Simulation summary

BEEF-vdW gives a neutral Pt antisite on the Zn site (site 3 of 3) in PtZn3 in C2/m (32-atom cell, Pt-rich) (remark: doubtful: it includes the strain energy of another functional's geometry) a formation energy of -0.93 eV.
r²SCAN-L predicts that a neutral B antisite on the Si site in T2-Ta5B2Si (32-atom cell, from the pure elements) (remark: doubtful: it includes the strain energy of another functional's geometry) has a formation energy of 1.25 eV.